Simulation summary

We ran DFT-r2SCAN on a Ga atom (bonded to 4 O; 3.71 Å from the defect) at interstitial H (charge -1; as H on metal; nearest metals Ga at 1.7 Å, Zn at 1.8 Å, Ga at 2.5 Å, In at 2.9 Å and In at 3.2 Å) in amorphous InGaZnO4 (cooled at 3 K/ps) (remark: such values missed their lab check; a learned potential made the glass; usually not the lowest form at this charge; the sign means little, as η is near 1) and found that its quadrupole coupling C_Q of ⁷¹Ga is 13.2 MHz and its field-gradient asymmetry η is 0.99.